Simulation summary

Task: estimate the RPBE on r²SCAN+rVV10 geometries result for one W atom on free-standing pristine monolayer 1H-WS2 (remark: the same calculation in r2SCAN+rVV10 missed its lab check; a lower state that displaces an atom of the sheet isn't counted).
Answer: Eb at the lowest-energy site, relative to the free atom (positive = bound) 1.12 eV

Q: What does binary-encounter-Bethe (BEB) theory on Hartree-Fock orbitals with an ωB97M-V threshold give for gaseous InClBr2 (name: dibromochloroindium) (remark: not checked against measurements)?
A: The total electron-impact ionization cross section at 12 eV is 0.181 Å², the total electron-impact ionization cross section at 15 eV is 2.24 Å², the total electron-impact ionization cross section at 20 eV is 5.88 Å², the total electron-impact ionization cross section at 30 eV is 10.1 Å², the total electron-impact ionization cross section at 50 eV is 13.4 Å² and the total electron-impact ionization cross section at 70 eV is 13.9 Å².

Task: estimate the PBEsol on HSE06 geometries result for a vacancy of O in theta-Al2O3 in C2/m (charge +1, spin 1/2, on the O site with 3 Al at a mean 1.83 Å, about Cs symmetry, nucleus: O with 3 Al at 1.76 to 1.89 Å, 3.45 Å from the atom with the most spin, mean of 2 alike) (remark: this charge is never the stable one).
Answer: Fermi contact hyperfine coupling a_iso of ¹⁷O -10.1 MHz, anisotropic part b of the ¹⁷O hyperfine interaction (A∥ = a_iso + 2b) -2.05 MHz, electric quadrupole interaction constant eQV_zz/h of O-17 3.25 MHz and Voronoi spin population of the atom 0.018 electrons

Task: estimate the DFT (r2SCAN) result for amorphous LaAlO3 with one added Cu atom (charge +1, Fermi level at mid-gap, mean over cells' lowest sites) (remark: not checked against measurements; a learned potential made the glass).
Answer: solution energy relative to bulk Cu 1.00 eV and insertion energy relative to an isolated Cu atom -2.90 eV